Calculated properties

When Sr2Rh [Fm-3m] is calculated with the relaxation of a second structure type (r2SCAN), the DFT bandgap difference (rutile-type minus original structure) is 0.00 eV and the relative change in volume on going to the rutile phase is 12.1 %. When fluorite-type AuGa2 is calculated with the relaxation of a second structure type (r2SCAN), the DFT bandgap difference (rutile-type minus original structure) is 0.00 eV and the relative change in volume on going to the rutile phase is 16.6 %.